Compound	Space group	System	Functional	Distance between Mn and its closest neighboring atom at the core, charge -1 [angstrom]	net atomic charge of Mn at the dislocation core from Löwdin population analysis, charge state -1 [e]	Hirshfeld magnetic moment of Mn at the dislocation core in charge state -1 [Bohr magnetons]	Distance from the dislocation core center to the most stable site, q = -1 [angstrom]	Excess Voronoi volume, in the undecorated dislocation core, of the lowest-energy site for defect charge -1 [%]
cubic GaAs	#216	Mn_Ga at the perfect screw dislocation, Burgers vector 1/2⟨110⟩, line along ⟨110⟩, core structure: glide set, reconstructed with a double period, one defect per 16.0 Å of line	r2SCAN	2.52	1.08	4.40	2.7	5.6